Ga4N3As (Pmm2) by r2SCAN -> N(E) within ~0.2 eV of E_F 0.065 states/eV per atom
Ti2Al (P-62m) by LDA -> N(E) within ~0.2 eV of E_F 0.755 states/eV per atom
W2GaP (P4mm) by r2SCAN+rVV10 -> N(E) within ~0.2 eV of E_F 0.253 states/eV per atom, avg. Fermi velocity v_F 3.907 10⁵ m/s
ordered Hf0.5Zr0.5MoSi (I4mm) by MS0 -> N(E) within ~0.2 eV of E_F 0.483 states/eV per atom
TiTa2 (I4/mmm) by r2SCAN+SOC -> N(E) within ~0.2 eV of E_F 1.751 states/eV per atom, avg. Fermi velocity v_F 3.218 10⁵ m/s, ħω_p (directional average) 5.936 eV, ω_p (basal plane) 6.435 eV, intraband plasma frequency ω_p (E ∥ c) 4.783 eV, orientation-averaged ρλ product 5.413 10⁻¹⁶ Ω m²
In4NP2Bi (P3m1) by LDA (remark: doubtful) -> N(E) within ~0.2 eV of E_F 0.210 states/eV per atom
Sc2TiN3 (Immm) by PBEsol -> N(E) within ~0.2 eV of E_F 0.227 states/eV per atom, ħω_p (directional average) 5.072 eV, orientation-averaged ρλ product 13.05 10⁻¹⁶ Ω m²
V2WSi6 (C222) by r2SCAN+SOC -> N(E) within ~0.2 eV of E_F 0.431 states/eV per atom
Rb2NaCaF6 (Fm-3m), at 3 GPa by HSE06 (remark: doubtful: a missing or small moment may come from starting with too little spin, or none) -> N(E) within ~0.2 eV of E_F 1.268 states/eV per atom
HfCuGe (P63/mmc) by r2SCAN -> N(E) within ~0.2 eV of E_F 0.336 states/eV per atom, ħω_p (directional average) 4.333 eV, ω_p (basal plane) 3.655 eV, intraband plasma frequency ω_p (E ∥ c) 5.442 eV, orientation-averaged ρλ product 15.66 10⁻¹⁶ Ω m², ρλ figure of merit for basal-plane transport 21.12 10⁻¹⁶ Ω m²
LaBiRuAlO6 (R3), at 12 GPa by PBEsol -> N(E) within ~0.2 eV of E_F 0.423 states/eV per atom, degree of spin polarisation around E_F -79.01 %, largest local magnetic moment (spin contribution) 0.586 μ_B
NbTa3Si2 (Fmm2) by LDA -> N(E) within ~0.2 eV of E_F 0.603 states/eV per atom
CaLa2Te3 (P-3m1) by LDA -> N(E) within ~0.2 eV of E_F 0.511 states/eV per atom
InH3 (Immm) by LDA -> N(E) within ~0.2 eV of E_F 0.210 states/eV per atom, avg. Fermi velocity v_F 5.254 10⁵ m/s
V3MoN4 (P-6m2) by PBEsol -> N(E) within ~0.2 eV of E_F 0.324 states/eV per atom, Hill-averaged shear modulus G_H 274.7 GPa, Hill-averaged Young's modulus 659.1 GPa, single-crystal elastic constant C11 696.5 GPa, single-crystal elastic constant C12 176.9 GPa, single-crystal elastic constant C13 161.4 GPa
BaTaP2 (R-3m) by PBEsol -> N(E) within ~0.2 eV of E_F 0.545 states/eV per atom, avg. Fermi velocity v_F 4.354 10⁵ m/s, Hill-averaged shear modulus G_H 52.74 GPa, Hill-averaged Young's modulus 133.0 GPa, single-crystal elastic constant C11 148.5 GPa, single-crystal elastic constant C12 45.41 GPa
Ba2SrCd2 (P-3m1), at the lattice parameters of Ba2SrIn2 by r2SCAN+D4 -> N(E) within ~0.2 eV of E_F 1.135 states/eV per atom
GdNi2B2C (I4/mmm) by r2SCAN -> N(E) within ~0.2 eV of E_F 0.421 states/eV per atom, degree of spin polarisation around E_F 2.93 %, largest local magnetic moment (spin contribution) 6.932 μ_B
MgPt2In (P4/mmm), at the lattice parameters of MgNi2In by rev-vdW-DF2 -> N(E) within ~0.2 eV of E_F 0.388 states/eV per atom, avg. Fermi velocity v_F 7.748 10⁵ m/s
TiAu5 (Cmmm), at 15 GPa by r2SCAN -> N(E) within ~0.2 eV of E_F 0.521 states/eV per atom, degree of spin polarisation around E_F 24.80 %, largest local magnetic moment (spin contribution) 0.725 μ_B
MnCuZn6 (P4/mmm) by PBEsol (remark: doubtful: it relaxed to a cell whose proportions differ from the given one's by over 8%) -> N(E) within ~0.2 eV of E_F 0.412 states/eV per atom, degree of spin polarisation around E_F -33.93 %, largest local magnetic moment (spin contribution) 2.945 μ_B
HfPtPd2 (P4/mmm) by LDA -> N(E) within ~0.2 eV of E_F 0.194 states/eV per atom, avg. Fermi velocity v_F 3.379 10⁵ m/s
Sc2MoZn5 (I4mm) by PBEsol -> N(E) within ~0.2 eV of E_F 0.747 states/eV per atom, Hill-averaged shear modulus G_H 28.36 GPa, Hill-averaged Young's modulus 78.12 GPa, single-crystal elastic constant C11 119.6 GPa, single-crystal elastic constant C12 104.8 GPa, single-crystal elastic constant C13 91.80 GPa
WV (Pm-3m) by PBEsol -> N(E) within ~0.2 eV of E_F 0.793 states/eV per atom, avg. Fermi velocity v_F 5.930 10⁵ m/s
Sc2RuAg2 (I4/mmm) by r2SCAN+SOC -> N(E) within ~0.2 eV of E_F 0.444 states/eV per atom
In3Al2N2As3 (R3m) by HSE06 -> N(E) within ~0.2 eV of E_F 0.098 states/eV per atom
ScAgCuIn (F-43m) by HSE06 -> N(E) within ~0.2 eV of E_F 0.286 states/eV per atom, avg. Fermi velocity v_F 7.700 10⁵ m/s
Al3PAs2 (I4/mmm) by r2SCAN -> N(E) within ~0.2 eV of E_F 0.339 states/eV per atom
ScAgGa (P-6m2), uniaxial strain ε = -0.75% along [1-100] by HISS -> N(E) within ~0.2 eV of E_F 0.372 states/eV per atom, avg. Fermi velocity v_F 6.749 10⁵ m/s, E_strain 0.487 meV/atom, uniaxial stress σ (positive in tension) -1.333 GPa
Li3Zn (I4/mmm), on the lattice of Pd3Zn by rSCAN -> N(E) within ~0.2 eV of E_F 0.343 states/eV per atom, avg. Fermi velocity v_F 9.124 10⁵ m/s
CaPt2SiGe (I4mm) by HSE06 -> N(E) within ~0.2 eV of E_F 0.407 states/eV per atom, single-crystal elastic constant C11 170.5 GPa, single-crystal elastic constant C12 51.20 GPa, single-crystal elastic constant C13 103.2 GPa, single-crystal elastic constant C33 186.6 GPa, single-crystal elastic constant C44 48.26 GPa
Sn3S4Te2 (P3m1) by LDA (VWN) -> N(E) within ~0.2 eV of E_F 0.278 states/eV per atom